| Compound | Case | Functional | Valence band maximum below the vacuum level [eV] |
|---|---|---|---|
| lanthanum oxybromide | (101) slab, ca. 14 Å thick | MGGAC | 4.75 |